monolayer WS2 on Ti3C2Cl2 by r2SCAN+rVV10 → unrelaxed interfacial cleavage energy 0.305 J/m^2, interfacial separation d<sub>int</sub> 3.20 angstrom, WF of the contact 4.53 eV, shift of the vacuum level caused by the 2D overlayer 0.136 eV
Ir(100)/monolayer MoSe<sub>2</sub> junction by r2SCAN+rVV10 → unrelaxed interfacial cleavage energy 1.36 J/m^2, interfacial separation d<sub>int</sub> 2.41 angstrom, WF of the contact 5.75 eV, shift of the vacuum level caused by the 2D overlayer -1.06 eV